First-principles data

| crystal | space group | theory | power reflection coefficient at 589 nm [%] | index of refraction n for 589 nm light | k at 589 nm | index of refraction n for 193 nm light | k at 193 nm | experiment |
|---|---|---|---|---|---|---|---|---|
| rock-salt stannous telluride | Fm$\bar{3}$m | LDA | 74.36 | 3.209 | 5.688 | 1.490 | 2.086 | refractive index 6.5 (at 1000 nm, 298 K) |